Computed values

ordered InTe0.5Se0.5 [#166], phosphorus incorporated on the selenium sublattice (P_Se), P doping level: 14.3% by PBEsol => near-Fermi-level density of states (DOS, window half-width ≈ 0.4 eV) 0.426 states/eV per atom
Ba2Au2SnAs [#187] by HSE06 (remark: doubtful) => near-Fermi-level density of states (DOS, window half-width ≈ 0.4 eV) 0.365 states/eV per atom